r²SCAN with HSE06 band edges run on ceria (CeO2) (Fm-3m, no. 225), Co interstitial (Co_{i}) (remark: a lower state may be missing; a charge may not be stable; a further charge may be stable) finished: highest stable charge = 5 e
DD-RSH-CAM run on YAG (Y3Al5O12) (Ia-3d, no. 230), Zn substituting for Y (Zn_{Y}) (remark: a lower state may be missing; a further charge may be stable; this method missed its lab check) finished: highest stable charge = 2 e
DD-RSH-CAM run on rhombohedral YOF, Se substituting for O (Se_{O}) (remark: a further charge may be stable) finished: highest stable charge = 6 e
HSE06 run on ordered Mg0.125Zn0.875Se (F-43m, no. 216), Rh substituting for Mg (Rh_{Mg}), alloy with ordered site occupancies finished: highest stable charge = 1 e, lowest stable charge = -1 e
DD-RSH-CAM run on ordered AlSb0.5As0.5 (P-4m2, no. 115), Nb substituting for Al (Nb_{Al}), alloy with ordered site occupancies finished: highest stable charge = 1 e, lowest stable charge = 0.00 e
r²SCAN with HSE06 band edges run on ordered In0.25Al0.75As (P-43m, no. 215), Hf substituting for Al (Hf_{Al}), alloy with ordered site occupancies (remark: a further charge may be stable; this method missed its lab check) finished: highest stable charge = 1 e, lowest stable charge = 0.00 e
HSE06 run on ordered AlSb0.125As0.875 (F-43m, no. 216), O interstitial (O_{i}), alloy with ordered site occupancies (remark: a lower state may be missing; a charge may not be stable; a further charge may be stable; this method missed its lab check) finished: highest stable charge = 1 e
r²SCAN with HSE06 band edges run on YAl3N4 (Cm), Bi on Y's site, an ordered alloy finished: highest stable charge = 2 e
DD-RSH-CAM run on ordered Ga0.25Al0.75P (P-43m, no. 215), Re substituting for Al (Re_{Al}), alloy with ordered site occupancies finished: highest stable charge = 2 e, lowest stable charge = -1 e
DD-RSH-CAM run on rhombohedral Bi2Se3 (R-3m), Ca on Bi's site (remark: this method missed its lab check) finished: highest stable charge = 0.00 e, lowest stable charge = -1 e
r²SCAN with HSE06 band edges run on monoclinic Ga2O3, Mg substituting for Ga (Mg_{Ga}), 4i Wyckoff site, 6 O neighbours, mean distance 2.00 Å (remark: this method missed its lab check) finished: highest stable charge = 1 e
DD-RSH-CAM run on ordered Mg0.5Zn0.5O (Pmc2_1, no. 26), Br substituting for O (Br_{O}), chemically ordered alloy, host site 2a with 2 Mg/2 Zn coordination, d_avg = 1.98 Å (remark: a further charge may be stable; this method missed its lab check) finished: highest stable charge = 1 e, lowest stable charge = 0.00 e
r²SCAN with HSE06 band edges run on ordered Ga0.75Al0.25P (P-43m, no. 215), Ge substituting for Ga (Ge_{Ga}), alloy with ordered site occupancies (remark: this method missed its lab check) finished: highest stable charge = 1 e, lowest stable charge = 0.00 e
DD-RSH-CAM run on InSb-I, Ir substituting for In (Ir_{In}) (remark: this method missed its lab check) finished: highest stable charge = 1 e, lowest stable charge = 0.00 e